Simulation summary

Crystal & Case & Method & Remark & a_iso(¹¹⁹Sn) [MHz] & ¹¹⁹Sn dipolar hyperfine coupling T (A∥ = a_iso + 2T) [MHz] \\
\hline
cassiterite (SnO₂) & substitutional Ni impurity at the Sn site (Ni_Sn), charge +1, spin 1/2, about C2v symmetry, nucleus: Sn with 6 O at 2.06 to 2.09 Å, 4.89 Å from the atom with the most spin, mean of 4 alike & DD-PBE0 on HSE06 geometries & the isotropic part lacks core polarization & 9.03 & -0.55 \\